Computed values

When monoclinic Cd₄ZnBe₃S₈ (space group C2) is calculated with r²SCAN+rVV10, the shear modulus is 31 GPa and the Young's modulus is 83 GPa.

We ran DFT-r2SCAN on the (1 1 0) face of monoclinic LiMnPd₁₄S₁₆ (space group C2) (remark: may be polar) and found that its surface energy is 0.76 J/m2.

We ran DFT-r2SCAN on orthorhombic Mg₆Zn₁₁As₂Te₁₄ (space group Fmm2) and found that its shear modulus is 19 GPa and its Young's modulus is 50 GPa.

We ran DFT-r2SCAN on orthorhombic Na₃GaP₂ (space group Ibam) and found that its energy of formation is -0.54 eV/atom.

We ran r²SCAN+rVV10 on orthorhombic CdBeTe₂ (space group Pna2₁) and found that its electron mass in the lightest direction is 0.19 mₑ, its electron mass in the heaviest direction is 1.34 mₑ, its electrons' distance to the next band at their edge is 0.02 eV, its electrons' least distance to the next band, among the states near their edge is 0.00 eV, its distance from the electrons' edge to the other spin's is 0.00 eV and its hole mass in the lightest direction is 0.50 mₑ.

We ran DFT-HSE06 on trigonal Mo₂SeS₃ (space group P3m1) and found that its computed least direct gap is 1.62 eV.

We ran r²SCAN+rVV10 on tetragonal LiGaSe₂ (space group P4₁2₁2) and found that its density is 4.07 g/cm³, its energy above competing phases is 47 meV/atom and its cohesive energy is 3.51 eV/atom. Measurements on LiGaSe2 (Pna21) find a density of 4.24 g/cm³ (single crystal, calculated from X-ray cell).

When orthorhombic BaCaYCuTeSe₃ (space group Cmc2₁) is calculated with r²SCAN+rVV10, the density is 5.33 g/cm³, the energy above competing phases is 23 meV/atom and the cohesive energy is 4.80 eV/atom.

When the (0001) face of hexagonal YThBeAl₂Si₃ (space group P6₃mc) is calculated with DFT-r2SCAN, the surface energy is 0.93 J/m2.

We ran r²SCAN+U on triclinic CuMn₂AlO₆ (space group P1̄) (remark: the magnetic order is undecided) and found that its largest atomic moment is 3.27 μB, its magnetisation is 0.00 T and its lead of parallel spins over the best other order is 0.0 meV per magnetic atom.

We ran DFT-r2SCAN on trigonal PtZr₂N₂ (space group P3̄m1) and found that its net moment is 0.00 μB/atom.

We ran DFT-r2SCAN on the (0 0 1) face of orthorhombic Nb₄PtZn₂ (space group Cmmm) and found that its surface energy is 2.32 J/m2.

When the (001) surface of CsAl3Sb2Te2 (space group I-4m2) is calculated with band alignment in G0W0 (on r²SCAN's bands), the ionisation energy by G0W0 is 2.54 eV and the electron affinity by G0W0 at the most stable face is 0.29 eV.

When Ti(SO4)(OH)2 (space group Pnma) is calculated with DFT-r2SCAN, the net moment is 0.00 μB/atom.

When monoclinic Ti₆Ga₂Ge₄C₃ (space group C2/c) is calculated with DFT-r2SCAN, the bulk modulus is 139 GPa.

We ran DFT-r2SCAN on tetragonal Ta₃Nb₂S₂ (space group I4/mmm) and found that its bulk modulus is 94 GPa.

When rhombohedral ScHf₂NbC₃N (space group R3m) is calculated with DFT-r2SCAN, the density is 9.51 g/cm³, the energy above competing phases is 14 meV/atom, the cohesive energy is 7.62 eV/atom and the states at Fermi level is 0.19 per eV per atom.

When DyFeSi (space group P4/nmm) (compare: mixture) is calculated with RPBE against the same mixture, the energy in RPBE above the mixture of its competing phases is -58 meV per atom.

When the (0 1 0) face of orthorhombic TiTa₂Ru₈Al₇ (space group Cmmm) is calculated with the study of adsorption in HSE06 (starting from r²SCAN's structures), the adsorption energy of H by HSE06 is -0.18 eV, the adsorption energy of CO by HSE06 is -0.53 eV and the adsorption energy of H less that of CO by HSE06 is 0.35 eV.

When tetragonal LiWAsO₆ (space group P4₂nm) is calculated with DFT-r2SCAN, the volume is 10.0 Å³/atom.

When tetragonal Ca₂Ce₄HfN₈ (space group I4/mmm) is calculated with DFT-r2SCAN, the net moment is 0.00 μB/atom.

When orthorhombic CsCuTiSeS₂ (space group C222₁) is calculated with r²SCAN+rVV10, the shear modulus is 13 GPa and the Young's modulus is 33 GPa.

When orthorhombic LaCu₅P₃ (space group Cmcm) is calculated with DFT-r2SCAN, the density is 6.79 g/cm³, the energy above competing phases is 2 meV/atom, the cohesive energy is 4.24 eV/atom and the states at Fermi level is 0.25 per eV per atom.

When tetragonal KBaNiUO₆ (space group P4/nmm) is calculated with r²SCAN+U, the bulk modulus is 111 GPa.